First-principles data

| Crystal | Space group | Functional | Remark | Result | expt. |
|---|---|---|---|---|---|
| La3Ni4Ga2 | C2/m | r²SCAN | - | field gradient Vzz (Ga) 7.91 ×10²¹ V/m²; field gradient's asymmetry (Ga) 0.33; quadrupole coupling size (Ga) 32.7 MHz; highest NQR line (Ga) 16.7 MHz | - |
| LuB3H12 | Fm-3c | r²SCAN | - | energy above hull 0.0 meV/atom; cohesive energy 3.50 eV/atom; density 2.34 g/cm³ | - |
| SrNaI2Br | P2_1/m | r²SCAN+rVV10 | - | volume 38.9 Å³ per atom | - |
| La3O2F5 | Pnma | r²SCAN | - | hole mass (along a) 1.3 m_e | - |
| In3Zr12Hf | P4/mmm | r²SCAN | - | volume 22.6 Å³ per atom | - |
| BiRh2Mg | P4/mmm | r²SCAN | - | reflectance (450 nm) 57 %; reflectance (550 nm) 56 %; reflectance (633 nm) 52 %; reflectance (650 nm) 52 % | - |
| CdNa3K3Br8 | R-3m | r²SCAN+rVV10 | - | electrons per atom (filled shells, K 3p) 6.0; band centre from the valence band top (filled shells, K 3p) -11.66 eV; electrons per atom (filled shells, Cd 4d) 10; band centre from the valence band top (filled shells, Cd 4d) -6.66 eV; electrons per atom (filled shells, Br 4p) 5.7; band centre from the valence band top (filled shells, Br 4p) -0.86 eV | - |
| Ag3Sc2La3 | Immm | r²SCAN | - | electrons per atom (filled shells, La 5d) 2.4; band centre from the Fermi level (filled shells, La 5d) -1.49 eV; electrons per atom (filled shells, La 4f) 0.1; band centre from the Fermi level (filled shells, La 4f) -1.36 eV; electrons per atom (filled shells, Sc 3d) 1.7; band centre from the Fermi level (filled shells, Sc 3d) -0.90 eV | - |
| Pa2MnS6 | Pnnm | HSE | - | computed band gap 1.96 eV | - |
| CaMnTiP3O12 | Cc | r²SCAN+U | - | field gradient Vzz (Ca) -5.19 ×10²¹ V/m²; field gradient's asymmetry (Ca) 0.23; quadrupole coupling size (Ca) 5.12 MHz; highest NQR line (Ca) 1.09 MHz; field gradient Vzz (Mn) -6.89 ×10²¹ V/m²; field gradient's asymmetry (Mn) 0.58 | - |
| Na4O6 | Cc | r²SCAN | - | computed band gap 0.00 eV | - |
| Al3ZnY | I4mm | r²SCAN | metallic, and in good metals electrons carry most of the heat | bulk over shear modulus 1.77; longitudinal sound speed 5.96 km/s; transverse sound speed 3.38 km/s; mean sound speed 3.76 km/s; Debye temperature 421 K; minimum lattice thermal conductivity 1.0 W/(m K) | - |
| La2Cu3Al5 | Ibam | r²SCAN | - | colour CIELAB (L*) 77; colour CIELAB (a*) 2; colour CIELAB (b*) -3; colour CIELAB (C*) 4 | - |
| layered antiperovskite Li7O2Br3 | I4/mmm | r²SCAN | - | bulk modulus 39 GPa | - |
| NiFe3Ti4 | Pmmm | r²SCAN | - | log moment slope with log volume 5.01; hydrostatic bulk modulus 130 GPa | - |
| Sn3NiCa | Cmmm | r²SCAN | - | plasma frequency 4.07 eV; rms Fermi velocity 6.86 ×10⁵ m/s; resistivity times mean free path 22.0 ×10⁻¹⁶ Ω m²; lowest plasma frequency 2.25 eV; highest plasma frequency 5.03 eV; resistivity times mean free path along best axis 15.4 ×10⁻¹⁶ Ω m² | - |
| NaAsTeO6 | P-31c | r²SCAN shifted to the HSE06 gap | - | refractive index at long wavelengths 1.79; electronic permittivity 3.19; refractive index at 589 nm 1.81; birefringence at long wavelengths 0.097; birefringence at 589 nm 0.104; Abbe number 45 | - |
| TiMg2CeN4 | Pmn2_1 | r²SCAN | - | mean electron effective mass 10.00 electron masses | - |
| Sc2LiSbO6 | R3 | r²SCAN | - | energy above hull 42 meV/atom; cohesive energy 5.74 eV/atom; density 4.52 g/cm³; formation energy with spin-orbit coupling -2.810 eV/atom | - |
| RuTl2F6 | C2/m | HSE | - | computed least direct gap 2.50 eV | - |
| Zn5Cu4Sr2 | C2/m | r²SCAN | - | absorption of a small sphere in water (400 to 700 nm) 26 μm²/μm³; absorption of a small sphere in water (700 to 1350 nm) 3.2 μm²/μm³ | - |
| Zr3Rh4Zn | R-3m | r²SCAN | - | colour CIELAB (L*) 70; colour CIELAB (a*) 3; colour CIELAB (b*) -6; colour CIELAB (C*) 6 | - |
| Y2CaSrTe4 | P2/m | r²SCAN+rVV10 | - | colour CIELAB (L*) 42; colour CIELAB (a*) 2; colour CIELAB (b*) -15; colour CIELAB (C*) 15 | - |
| Ca4GeBi | C2/c | r²SCAN | - | computed band gap 0.00 eV | - |
| AlPuB4 | Pbam | r²SCAN | - | electrons per atom (filled shells, Pu 6d) 2.5; band centre from the Fermi level (filled shells, Pu 6d) -4.52 eV; electrons per atom (filled shells, Pu 5f) 5.3; band centre from the Fermi level (filled shells, Pu 5f) -0.69 eV; electrons per atom (filled shells, Al 3p) 1.4; band centre from the Fermi level (filled shells, Al 3p) -5.88 eV | - |
| Ni3CoSc2 | P6_3/mmc | r²SCAN | - | resistivity times mean free path along worst axis 26.5 ×10⁻¹⁶ Ω m² | - |
| parageorgbokiite (Cu5O8Se2Cl2) | - | r²SCAN | - | formation energy -0.79 eV per atom | - |
| HfRhTe4 | P2/m | r²SCAN+rVV10 | - | interband ε2 (0.5 eV) 9.2; interband ε2 (0.75 eV) 15; interband ε2 (1 eV) 11; interband ε2 (1.25 eV) 9.4; interband ε2 (1.5 eV) 10; interband ε2 (2 eV) 15 | - |
| TlSr3RhO6 | R-3c | r²SCAN with spin–orbit coupling | - | valence spin splitting 0.00 meV; valence spin splitting coefficient α 0.00 eV Å; conduction spin splitting 0.00 meV; conduction spin splitting coefficient α 0.00 eV Å | - |
| InCu2Pt9 | P4/mmm | r²SCAN | - | plasma frequency 4.68 eV; rms Fermi velocity 3.89 ×10⁵ m/s; resistivity times mean free path 9.70 ×10⁻¹⁶ Ω m²; lowest plasma frequency 4.18 eV; highest plasma frequency 4.91 eV; resistivity times mean free path along best axis 8.77 ×10⁻¹⁶ Ω m² | - |
| Rb2YbP2O7 | C2/c | r²SCAN | - | nearest neighbours (P–O) 1.51 Å; nearest neighbours (Yb–O) 2.36 Å; nearest neighbours (Rb–O) 2.85 Å | - |
| monoclinic SnK2Cl6 | - | r²SCAN+rVV10 shifted to the HSE06 gap | - | refractive index at long wavelengths 1.73; electronic permittivity 3.00; refractive index at 589 nm 1.76; birefringence at long wavelengths 0.001; birefringence at 589 nm 0.001; Abbe number 35 | SnK2Cl6 (Fm-3m): refractive index = 1.6717 (single crystal, at 486.1 nm) |